Simulation summary

SrTeS₃ (P2₁2₁2₁) by r²SCAN+rVV10 => Te 5s PDOS per atom integrated over occupied states 1.8, DOS-weighted average of E − E_VBM over occupied Te 5s states -11.74 eV, Te 5p PDOS per atom integrated over occupied states 3.1, S 3p PDOS per atom integrated over occupied states 4.8, DOS-weighted average of E − E_VBM over occupied S 3p states -2.34 eV
ZrNb₂Fe₉ (R-3m) by r²SCAN => Zr 4d PDOS per atom integrated over occupied states 3.1, occupied Zr 4d band centre relative to EF -2.50 eV, Nb 4d PDOS per atom integrated over occupied states 4.3, occupied Nb 4d band centre relative to EF -2.61 eV, Fe 3d PDOS per atom integrated over occupied states 6.8, occupied Fe 3d band centre relative to EF -2.66 eV
ZnIn6Ga3 (P21/c) by r²SCAN => Zn 3d PDOS per atom integrated over occupied states 9.9, occupied Zn 3d band centre relative to EF -7.84 eV, In 5s PDOS per atom integrated over occupied states 1.2, occupied In 5s band centre relative to EF -4.91 eV, In 5p PDOS per atom integrated over occupied states 1.8, occupied In 5p band centre relative to EF -3.60 eV
ZnZr₄S₈ (R-3m) by r²SCAN => Zn 3d PDOS per atom integrated over occupied states 10, occupied Zn 3d band centre relative to EF -7.83 eV, Zr 4d PDOS per atom integrated over occupied states 2.7, S 3p PDOS per atom integrated over occupied states 4.7, occupied S 3p band centre relative to EF -3.87 eV
Ag2Zn5Ga (I4mm) by r²SCAN => Ag 4d PDOS per atom integrated over occupied states 9.8, occupied Ag 4d band centre relative to EF -5.74 eV, Zn 3d PDOS per atom integrated over occupied states 10, occupied Zn 3d band centre relative to EF -8.15 eV, Ga 4s PDOS per atom integrated over occupied states 1.6, occupied Ga 4s band centre relative to EF -6.84 eV
C₁₂H₁₀CoN₈ (P-1) by r²SCAN+rVV10 => H 1s PDOS per atom integrated over occupied states 0.6, DOS-weighted average of E − E_VBM over occupied H 1s states -6.64 eV
Ba2Sn3Sb (Fmmm) by r²SCAN => Sb 5s PDOS per atom integrated over occupied states 1.8, occupied Sb 5s band centre relative to EF -9.26 eV, Sb 5p PDOS per atom integrated over occupied states 3.8, occupied Sb 5p band centre relative to EF -2.68 eV
Hf₃Zr₂Bi₂ (C2/m) by r²SCAN => Hf 5d PDOS per atom integrated over occupied states 3.0, occupied Hf 5d band centre relative to EF -1.65 eV, Zr 4d PDOS per atom integrated over occupied states 3.2, occupied Zr 4d band centre relative to EF -1.42 eV, Bi 6s PDOS per atom integrated over occupied states 1.6, occupied Bi 6s band centre relative to EF -11.81 eV